Calculated properties

We ran r²SCAN on r²SCAN+rVV10 geometries on a free-standing (111) film of 6 cation layers cut from polar orthorhombic (Pca21) Hf0.5Zr0.5O2 (polar axis c, Hf and Zr in alternate planes, with 1 × (OH⁻ added on the positive face and H⁺ added on the negative face), doped with 1 Ge for Hf per 45 Å² cell, dopants in the outermost cation layer at the polarization's positive face) (remark: the same calculation in r2SCAN+rVV10 missed its lab check) and found that its energy change on moving Ge from the film's middle to the site, negative if favorable is -0.745 eV per Ge.